Simulation summary

vdW-DF3-opt2 predicts that an Al₂Ti₂S₇(0001) slab [P3̄m1] has a work function of 7.20 eV. HSE06 predicts that Ba3VSe5 [I4/mcm] has a calculated band gap with spin-orbit coupling of 1.24 eV. r2SCAN predicts that Ba₃Sc₂W₂O₁₂ [Pn3̄m] has a shear modulus of 99 GPa and a Young's modulus of 247 GPa. In the lab, ZrSiO4 (phase not stated) shows a band gap of 6.5 eV. HSE06 predicts that reidite (ZrSiO4) [I41/a] has a calculated least direct gap of 6.08 eV and a calculated band gap with spin-orbit coupling of 5.97 eV. r2SCAN gives Mn4Ni6CuGe6 [Im-3m] a volume of 13.5 Å³/atom. HSE06 predicts that Ag2Au3Sc5O10 [C2/m] has a calculated band gap with spin-orbit coupling of 3.04 eV. r2SCAN+rVV10 predicts that Ta₃S [P4/nmm] has a density of 13.85 g/cm³, a cohesive energy of 7.56 eV/atom and a states at Fermi level of 0.56 per eV per atom. r2SCAN+rVV10 gives CuScTe2 [P3m1] a bulk modulus of 63 GPa.